DFT results

PBEsol gives a (11-20)-oriented AlB2-type hafnium diboride surface [P6/mmm] (thickness t = 7.8 Å) a density of states within about 0.2 eV of the Fermi level of 0.451 states/eV per atom.
PBEsol predicts that a (0001)-oriented D019 InTi3 surface [P63/mmc] (thickness t = 7.1 Å) has a density of states within about 0.2 eV of the Fermi level of 2.192 states/eV per atom.
PBE predicts that a (001)-oriented delta-hafnium nitride surface (thickness t = 11.2 Å) has a density of states within about 0.2 eV of the Fermi level of 0.321 states/eV per atom.
PBEsol gives a (0001)-oriented PbTi3 surface [P63/mmc] (thickness t = 7.1 Å) a density of states within about 0.2 eV of the Fermi level of 1.996 states/eV per atom.
PBE gives RuIr [P4/mmm] a density of states within about 0.2 eV of the Fermi level of 0.890 states/eV per atom and a mean Fermi velocity of 6.943 10⁵ m/s.
PBE predicts that a (010) film of TiIrSi2 (about 9 Å thick (on the ordered crystal's own axes), with Ge for the outermost Si) has a density of states within about 0.2 eV of the Fermi level of 0.676 states/eV per atom.
PBE predicts that a film with its surfaces parallel to the (100) planes of NiSi2Ti (~8 Å thick, indexed on the ordered crystal's axes, outermost Ti replaced by Ta) has a density of states within about 0.2 eV of the Fermi level of 0.504 states/eV per atom.
LDA gives Al3CuPt [P3m1] a density of states within about 0.2 eV of the Fermi level of 0.198 states/eV per atom.
LDA gives Au2Ga2In [P63/mmc] a density of states within about 0.2 eV of the Fermi level of 0.337 states/eV per atom.
r²SCAN predicts that a (110)-oriented NbRu2Ti surface [P4/mmm] (thickness t = 6.6 Å) has a density of states within about 0.2 eV of the Fermi level of 0.678 states/eV per atom.
PBE predicts that a (11-20)-oriented Au2InSb2Sn surface [R3m] (thickness t = 4.8 Å) (remark: doubtful) has a density of states within about 0.2 eV of the Fermi level of 0.539 states/eV per atom.
PBEsol gives a (110)-oriented ordered SnS1.5Te0.5 surface [Imm2] (thickness t = 16.3 Å) a density of states within about 0.2 eV of the Fermi level of 0.112 states/eV per atom.
PBE predicts that a (010)-oriented TaW surface [Cmmm] (thickness t = 6.9 Å) has a density of states within about 0.2 eV of the Fermi level of 0.954 states/eV per atom.
PBEsol gives chromium niobate (CrNbO4) [I-4m2] a density of states within about 0.2 eV of the Fermi level of 0.142 states/eV per atom, a spin polarisation near the Fermi level of 69.78 % and a largest spin moment on one atom of 2.316 μB.
r2SCAN+D3(BJ) gives Hg2K [Imma] a density of states within about 0.2 eV of the Fermi level of 0.504 states/eV per atom.
RPBE gives a (010)-oriented AgMgN surface [Pnma] (thickness t = 7.1 Å) (remark: doubtful) a density of states within about 0.2 eV of the Fermi level of 0.197 states/eV per atom.
r2SCAN+SOC predicts that AlTh2 [I4/mcm] has a density of states within about 0.2 eV of the Fermi level of 0.859 states/eV per atom.
PBE gives ordered InP0.5Sb0.5 [R-3m] a density of states within about 0.2 eV of the Fermi level of 0.488 states/eV per atom and a mean Fermi velocity of 7.866 10⁵ m/s.
r²SCAN predicts that the (10-10) surface of C14 YOs2 [P63/mmc] (4.5 Å film) has a density of states within about 0.2 eV of the Fermi level of 1.269 states/eV per atom.
WC gives GeSiW [Cmcm] a density of states within about 0.2 eV of the Fermi level of 0.176 states/eV per atom.
WC predicts that a (10-10)-oriented surface of manganese bismuth (MnBi) [P63/mmc] (thickness t = 14.9 Å) has a density of states within about 0.2 eV of the Fermi level of 0.463 states/eV per atom, a spin polarisation near the Fermi level of -12.49 % and a largest spin moment on one atom of 3.753 μB.
LDA predicts that a (110)-oriented surface of aluminum (Al) [Fm-3m] (thickness t = 8.5 Å) (remark: doubtful) has a density of states within about 0.2 eV of the Fermi level of 0.538 states/eV per atom.
LDA gives a free-standing 2D crystal of S2Se2SnTa [Pm] (2L) a density of states within about 0.2 eV of the Fermi level of 0.400 states/eV per atom.
r²SCAN gives a (001)-oriented fcc copper surface (thickness t = 10.9 Å) a density of states within about 0.2 eV of the Fermi level of 0.278 states/eV per atom.